DFT results

According to HISS, cubic lithium nitride [Pm-3m, No. 221] (remark: without LO-TO splitting) has a maximum zone-center phonon frequency (no LO-TO splitting) of 697 1/cm.
According to DFT (r2SCAN), monoclinic CsK4H5 [C2/m, No. 12] (remark: without LO-TO splitting) has a maximum zone-center phonon frequency (no LO-TO splitting) of 770 1/cm.
At the B3LYP level, BaInO6I [P312] (remark: without LO-TO splitting) shows a maximum zone-center phonon frequency (no LO-TO splitting) of 683 1/cm.
At the DFT (r2SCAN) level, tetragonal NaMnSe2 [I-4m2, No. 119] (remark: without LO-TO splitting) shows a maximum zone-center phonon frequency (no LO-TO splitting) of 268 1/cm.
According to DFT (r2SCAN), Mg2CdZnSe4 [P-42m] (on the lattice of Mg2CdZnS4) (remark: without LO-TO splitting) has a maximum zone-center phonon frequency (no LO-TO splitting) of 368 1/cm.
At the hybrid DFT (HSE06) level, tetragonal Pt5Au [P4/mmm, No. 123] (ε_biax = -1.2% in the (001) plane) (remark: without LO-TO splitting) shows a maximum zone-center phonon frequency (no LO-TO splitting) of 183 1/cm.
According to MACE-MPA-0 (machine-learned potential), tetragonal Cu4ZrS4 [I-42m, No. 121] (remark: without LO-TO splitting) has a maximum zone-center phonon frequency (no LO-TO splitting) of 409 1/cm.
At the hybrid DFT (HSE06) level, hexagonal Ru3Zn [P-6m2, No. 187] (remark: doubtful: differences from other cells or methods may come from unequal k-meshes, smearings or other settings; without LO-TO splitting) shows a maximum zone-center phonon frequency (no LO-TO splitting) of 285 1/cm.